Calculated properties

rev-vdW-DF2 gives SiCl3N(CH3)2 on CsCl-type RuSi(110) terminated by both Ru and Si a smallest bond length between Cl of the adsorbate and Ru of the surface of 2.80 angstrom, a d(C–N) in the adsorbate of 1.46 angstrom, a d(N–Si) in the adsorbate of 1.69 angstrom and a longest Si-Cl bond length in the adsorbate of 2.07 angstrom.
optB88-vdW//rev-vdW-DF2 predicts that an adlayer of N(CH3)2 on the Si termination of TaSi2(10-12) (1.53 nm² cell) (remark: not checked against measurements) has an average formation energy per adsorbate at a coverage of 0.7 nm⁻², relative to gas-phase CH4, NH3 and H2 of 0.56 eV, an average formation energy per adsorbate at a coverage of 1.3 nm⁻², relative to gas-phase CH4, NH3 and H2 of 0.59 eV, an average formation energy per adsorbate at a coverage of 2.0 nm⁻², relative to gas-phase CH4, NH3 and H2 of 0.60 eV, an average formation energy per adsorbate at a coverage of 2.6 nm⁻², relative to gas-phase CH4, NH3 and H2 of 0.71 eV and an average formation energy per adsorbate at a coverage of 3.9 nm⁻², relative to gas-phase CH4, NH3 and H2 of 0.86 eV.